Within HSE06, the vacancy in diamond-cubic Ge (space group Fd-3m) (at the measured lattice, charge -1, spin 1/2, about Cs symmetry, nucleus: Ge with 4 Ge at 2.45 to 2.49 Å, 2.49 Å from the atom with the most spin, mean of 2 alike) (remark: probably depends on the cell's size; sensitive to the k-mesh; rough, as it's sensitive to the k-mesh; the isotropic part lacks core polarization) is found to have a principal ⁷³Ge hyperfine value (smallest in size) of -2.87 MHz, a principal ⁷³Ge hyperfine value (middle in size) of -3.66 MHz and a principal ⁷³Ge hyperfine value (largest in size) of -10.1 MHz.